Computed values

When PbGe2Br6 in C2/m is calculated with evGW0@r2SCAN, the calculated band gap is 3.5 eV.

We ran AM05 on CaOsO4 in I41/a and found that its largest spin moment on one atom is 0.582 μB.